We ran r2SCAN on HSE06 geometries on an Al vacancy in alpha-Al2O3 [R-3c] (charge +3, spin 2, about C1 symmetry, nucleus: O with 4 Al at 1.86 to 1.97 Å, 2.33 Å from the atom with the most spin) (remark: a lower, rearranged state exists; the state is in doubt; the ground state is unsure; in a test radical the isotropic part was over 25% off the all-electron value) and found that its ¹⁷O A_iso is -6.36 MHz and its b(¹⁷O) in A∥ = a + 2b is -5.01 MHz.

When a F–Sn defect pair (F_O–Sn_Si) in α-quartz SiO2 [P3_221] (charge 0, spin 1/2, about C1 symmetry, nucleus: O with 2 Si at 1.62 to 1.63 Å, 2.75 Å from the atom with the most spin) is calculated with HSE06 hybrid DFT, the ¹⁷O A_iso is -74.5 MHz, the b(¹⁷O) in A∥ = a + 2b is -9.53 MHz, the nuclear quadrupole coupling constant of ¹⁷O is -5.32 MHz, the quadrupole asymmetry parameter is 0.40, the spin density integrated over the atom's Voronoi cell is 0.087 electrons and the site-projected net spin of s character (PAW sphere) is 0.008 electrons.

We ran HSE06 hybrid DFT on an Al dopant on a Hf site in monoclinic HfO2 [P2_1/c] (charge 0, spin 1/2, about C1 symmetry, nucleus: O with 3 Hf at 2.03 to 2.16 Å, 2.94 Å from the atom with the most spin) (remark: a lower, rearranged state exists) and found that its ¹⁷O A_iso is -3.75 MHz, its b(¹⁷O) in A∥ = a + 2b is -4.12 MHz, its nuclear quadrupole coupling constant of ¹⁷O is -0.98 MHz, its quadrupole asymmetry parameter is 0.70, its spin density integrated over the atom's Voronoi cell is 0.022 electrons and its site-projected net spin of s character (PAW sphere) is 0.001 electrons.

When an indium–oxygen divacancy (V_In–V_O) in InGaZnO4 [P2/m] (Ga and Zn ordered in rows, charge 0, spin 1/2, on the In site with 6 O at a mean 2.19 Å and the O site with 3 In and 1 Zn at a mean 2.12 Å, about Cs symmetry, nucleus: O with 1 Zn at 2.02 Å and 2 In at 2.22 Å, with the most spin) is calculated with DD-PBE0 on HSE06 geometries, the ¹⁷O A_iso is -50.5 MHz, the b(¹⁷O) in A∥ = a + 2b is -133 MHz, the nuclear quadrupole coupling constant of ¹⁷O is -14.6 MHz and the spin density integrated over the atom's Voronoi cell is 0.927 electrons.

When a Fe dopant on an In site in c-In2O3 (charge 0, spin 5/2, on the In site with 6 O at a mean 2.19 Å, about C2 symmetry, nucleus: O with 1 Fe at 2.09 Å and 3 In at 2.16 to 2.24 Å, 2.09 Å from the atom with the most spin, mean of 2 alike) is calculated with r2SCAN on HSE06 geometries (remark: in a test radical the isotropic part was over 25% off the all-electron value), the ¹⁷O A_iso is -12.9 MHz and the b(¹⁷O) in A∥ = a + 2b is -2.92 MHz.

We ran r2SCAN on HSE06 geometries on Ge on Hf's site in HfZrO4 [Pc] (polar orthorhombic phase, Hf and Zr in alternate (001) planes, charge -1, spin 1/2, about C1 symmetry, nucleus: O with 1 Ge at 1.86 Å, 1 Hf at 2.14 Å and 1 Zr at 2.20 Å, 1.86 Å from the atom with the most spin) (remark: this charge is never the stable one; in a test radical the isotropic part was over 25% off the all-electron value) and found that its ¹⁷O A_iso is -73.4 MHz and its b(¹⁷O) in A∥ = a + 2b is -16.8 MHz.

When an As dopant on an O site in monoclinic Ga2O3 (charge +2, spin 1/2, on the O site with 3 Ga at a mean 1.91 Å, about C1 symmetry, nucleus: O with 4 Ga at 1.89 to 2.14 Å, 3.03 Å from the atom with the most spin) is calculated with r2SCAN on HSE06 geometries (remark: this charge is never the stable one; in a test radical the isotropic part was over 25% off the all-electron value), the ¹⁷O A_iso is -17.7 MHz and the b(¹⁷O) in A∥ = a + 2b is -5.88 MHz.